Simulation summary

With DFT-PBEsol, we obtain for W substituting for V in Ti3V2Si3 (P63/mcm) (1 in 8) an average DOS within approximately ±0.4 eV of the Fermi level of 0.688 states/eV per atom.
Calculations on a Ge-for-As substitution (7-fold site) in zirconium diarsenide (Pnma) (12.5% Ge-doped) with DFT-PBEsol yield an average DOS within approximately ±0.4 eV of the Fermi level of 0.261 states/eV per atom.